1. diffusion of the interstitial N along the (101)[010] symmetric tilt grain boundary in θ-CuAl2: r2SCAN (remark: not checked against measurements; a lower structure of the clean boundary exists) segregation energy from the same defect in bulk CuAl2 (negative if bound) -0.51 eV